First-principles data

With r²SCAN's harmonic phonons, and in part a learned potential's expansion of a structure that it relaxed and DFT didn't, we obtain for CaSeO3 (P2_1/c, no. 14) a zero-point renormalisation (ZPR) of the bandgap using r2SCAN phonons of -679 meV, a band gap renormalization at 300 K relative to the static lattice (r2SCAN phonons) of -913 meV and a temperature derivative of the energy gap at T ≈ 300 K, with r²SCAN phonons of -1.326 meV/K.